When the reaction CoCp(CO)2 → Co(C5H5)(CO)* + CO (CoCp(CO)2 = dicarbonyl(cyclopentadienyl)cobalt) on Cu2O(100) surface bearing 5.6 bridging OH groups per nm², representing the native oxide of copper (slab cell with a surface area of 1.43 nm²) is calculated with r2SCAN+rVV10 (remark: not checked against measurements; a structure isn't fully relaxed), the reaction energy (from the separated reactants to the adsorbed products) is 0.18 eV, the reaction energy (from the separated reactants to the separated products) is 0.92 eV and the desorption energy of the gaseous product is 0.74 eV.

When Ag on Al's site in α-Al2O3 (R-3c) (charge -2, atom: Al with 6 O at 1.87 to 1.95 Å, 3.0 Å from the defect) is calculated with DFT-r2SCAN, the Bader charge of Al (ground state) is 2.51 e and the change in the Bader charge of Al (from the perfect crystal) is 0.00 e.